CaZnIn (Pnma) / r2SCAN+rVV10 / bulk modulus K: 51 GPa
ZrPdAs (Pmmn), (031) face / DFT (r2SCAN) / surface formation energy: 1.39 J/m2
tetragonal SrSnO3 (I4/mcm) / G0W0@r2SCAN / computed electronic energy gap E_g in the G0W0 approximation: 4.15 eV [lab value: SrSnO3 (orthorhombic, Pnma): optical gap 3.88 eV (powder, UV-Vis reflectance)]
Ag2SiS3 (Cmc2_1) / hybrid DFT (HSE06) / computed smallest valence-to-conduction band separation at the same k-point: 2.82 eV
defect chalcopyrite cadmium gallium selenide, neutral vacancy on the gallium sublattice, under gallium-rich conditions / DFT (r2SCAN) / formation energy: 3.71 eV
TbNi2Sb2 (P4/nmm) / DFT (r2SCAN) / volume per atom: 19.2 A^3/atom
Bi2FeO6 (P321) / DFT (r2SCAN) / volume per atom: 13.0 A^3/atom
Sr16TaNb7O24N8 (Amm2) / DFT (r2SCAN) / volume per atom: 14.8 A^3/atom